Computed values

We ran PBEsol+D3(BJ) on RbAu3S2 (P-3m1, #164) (remark: doubtful: it relaxed to a cell whose proportions differ from the given one's by over 8%) and found that its ΔHf is -0.38 eV/atom.
When DyGeTe3 (P-31m, #162) is calculated with rVV10, the ΔHf is -0.68 eV/atom.
When K3Mg2BiO6 (C2/m, #12) is calculated with LDA (remark: doubtful: it includes the strain energy of another functional's geometry), the ΔHf is -1.91 eV/atom.
When ZrPtGa5 (P4/mmm) is calculated with PBEsol, the ΔHf is -0.50 eV/atom.
When Nb2PtNi (P4/mmm, #123) is calculated with r2SCAN, the ΔHf is -0.43 eV/atom.
We ran r2SCAN on Hf4CN2 (I-4m2, #119) and found that its ΔHf is -1.40 eV/atom.
When MgCu2S2 (P-3m1) is calculated with mBEEF, the ΔHf is -0.67 eV/atom.
When Sr2Ag3In (Cm, #8) is calculated with SG4, the ΔHf is -0.27 eV/atom.
We ran PET-OMat-S (machine-learned potential) on Sc3In3Al2N8 (P2/m) and found that its ΔHf is -0.84 eV/atom.
When Zn3S2Se (Cmc21) is calculated with HSE06, the ΔHf is -0.93 eV/atom.
When permingeatite (Cu3SbSe4) is calculated with r2SCAN, the ΔHf is -0.23 eV/atom. Experiment gives it a formation enthalpy of -178.6 kJ/mol (298 K, EMF).
We ran MS-B86bl on ordered Ba0.5Sr0.25Ca0.25Te (I4/mmm, #139) and found that its ΔHf is -1.79 eV/atom.
When Rb2CaCl2I2 (I4/mmm, #139) is calculated with MACE-MPA-0 (machine-learned potential), the ΔHf is -2.02 eV/atom.
When ScY3Ag2 (P4/mmm, #123) is calculated with PBEsol, the ΔHf is -0.20 eV/atom.
We ran AM05 on TiW2 (P-3m1, #164) and found that its ΔHf is -0.07 eV/atom.
We ran PBEsol on Cd2YPO6 (R-3) and found that its ΔHf is -2.05 eV/atom.
When TiSi3C4 (P3m1, #156) is calculated with r2SCAN, the ΔHf is -0.28 eV/atom.
When Rh3Pt6Zn2Cd (C2/m, #12) is calculated with MACE-MPA-0 (machine-learned potential), the ΔHf is -0.24 eV/atom.
When NaGaSi (P63/mmc) is calculated with PET-MAD-S 1.6 (machine-learned potential), the ΔHf is -0.15 eV/atom.
We ran HSE06 on LaInGa (P3m1, #156) and found that its ΔHf is -0.70 eV/atom.
We ran HSE06 on InB3Sb2As2 (R3m, #160) and found that its ΔHf is 0.24 eV/atom.
We ran PET-MAD-S 1.6 (machine-learned potential) on Ca2PbS3 (P-3m1) and found that its ΔHf is -1.88 eV/atom.
We ran PET-OMat-S (machine-learned potential) on Mg2CuGaSe4 (I-42m, #121) and found that its ΔHf is -0.84 eV/atom.
We ran MS0 on CaAs2 (P21/m, #11) and found that its ΔHf is -0.79 eV/atom.
When B3As2Sb (P3m1, #156) is calculated with LDA, the ΔHf is 0.15 eV/atom.
When W2GeP (P4mm) is calculated with HSE06, the ΔHf is -0.09 eV/atom.
We ran PBEsol on MgMo2Au3 (P4/mmm, #123) and found that its ΔHf is 0.01 eV/atom.
When C40 VSi2 (P6222) is calculated with optB88-vdW, the ΔHf is -0.30 eV/atom. In experiments on it, the formation enthalpy is -30 kcal/mol (298 K).
When ZrMo2SiC4 (P3m1, #156) is calculated with r2SCAN-L (remark: doubtful: it includes the strain energy of another functional's geometry), the ΔHf is 0.03 eV/atom.
When ordered In0.75Al0.25As (P-43m, #215) is calculated with LDA (remark: doubtful: it includes the strain energy of another functional's geometry), the ΔHf is -0.27 eV/atom.
We ran rVV10 on SbTe2 (C2/m, #12) and found that its ΔHf is -0.05 eV/atom.
We ran optB88-vdW on TaPb2CGe2 (I-4m2, #119) and found that its ΔHf is 0.95 eV/atom.